HfF4(100) surface with one added formula unit of HfF4, reaction Hf(C2H5)3* + F* + C2H6(g) → Hf(C2H5)4* + HF(g) at the added Hf atom (originally bonded to 6 F), 1.52 nm² cell by RPBE//r2SCAN+rVV10 (remark: not checked against measurements) => ΔE of ligand uptake 3.45 eV
fluorinated α-Al2O3(0001), with 10.2 F per nm², reaction Al(Me2amd)2* + F* + H(Me2amd)(g) → Al(Me2amd)3* + HF(g) (Me2amd = N,N'-dimethylacetamidinate) at a top Al atom (originally bonded to 3 F and 3 O), in a rebuilt form of the surface, 1.37 nm² cell by rev-vdW-DF2//r2SCAN+rVV10 (remark: not checked against measurements; a state may be metastable; the surface has many rebuilt forms, and lower ones may exist) => ΔE of ligand uptake 1.24 eV